## Mn at the Σ13 (510)[001] STGB in bcc Mo, energetically preferred site, 0.76 nm² of boundary area per solute atom
r²SCAN results
shortest Mn-Mo distance from the solute: 2.50 Å
Bader charge of the Mn solute: 0.05 e
Hirshfeld magnetic moment of the Mn solute: 2.88 μB
Voronoi volume of the Mn solute: 15.4 Å³